| formula | space group | functional | remark | alloy formation enthalpy from the Pm parent compounds Mg3HgSSe3 and Zn3HgSSe3 [meV/atom] |
|---|---|---|---|---|
| HgMgSSe3Zn2 | #6 | r2SCAN | doubtful: it includes the strain energy of another functional's geometry | 2.177 |